Computed values

AM05 run on Rh4Cu5 (space group I4/mmm, #139), neutral nitrogen interstitial defect (N_i), supercell of 27 atoms finished: average DOS within approximately ±0.4 eV of the Fermi level = 0.990 states/eV per atom